First-principles data

Task: estimate the HSE06 result for Mo6RuCo in Pm-3 (remark: doubtful).
Answer: formation energy per atom 0.11 eV atom⁻¹

Task: estimate the HSE06 result for Au$_{3}$W$_{2}$Nb in P4/mmm, tetragonal (remark: doubtful: it includes the strain energy of another functional's geometry).
Answer: formation energy per atom 0.37 eV atom⁻¹

Q: What does LDA give for ordered Sc$_{0.5}$Ga$_{0.5}$N in Pmm2, orthorhombic (remark: doubtful: it includes the strain energy of another functional's geometry)?
A: The formation energy per atom is -1.29 eV atom⁻¹.

Task: estimate the optPBE-vdW result for SnHgPb$_{2}$Se$_{4}$ in P2/m, monoclinic.
Answer: formation energy per atom -0.41 eV atom⁻¹

Q: What does RPA@r²SCAN give for IrHfLiSi in F$\bar{4}$3m, cubic?
A: The formation energy per atom is -0.79 eV atom⁻¹.

Q: What does BLYP give for W$_{2}$MgSi$_{2}$ in P4/mbm, tetragonal?
A: The formation energy per atom is 0.08 eV atom⁻¹.

Q: What does HSE06 give for SrInAlGe2 in P3m1 (remark: doubtful: it includes the strain energy of another functional's geometry)?
A: The formation energy per atom is -0.36 eV atom⁻¹.

Q: What does optB86b-vdW give for Al$_{2}$B in P$\bar{3}$m1, trigonal?
A: The formation energy per atom is 0.00 eV atom⁻¹.

Task: estimate the optB88-vdW result for SrPdNi4 in P-6m2 (remark: doubtful: it includes the strain energy of another functional's geometry).
Answer: formation energy per atom -0.12 eV atom⁻¹

Q: What does r2SCAN give for TlAgSe$_{2}$ in R$\bar{3}$m, rhombohedral?
A: The formation energy per atom is -0.20 eV atom⁻¹.

Task: estimate the HSE06 result for Ba$_{4}$AsBiO in I4mm, tetragonal.
Answer: formation energy per atom -1.64 eV atom⁻¹

Q: What does N12 give for ZnHgCd$_{2}$Te$_{4}$ in Pmm2, orthorhombic?
A: The formation energy per atom is -0.32 eV atom⁻¹.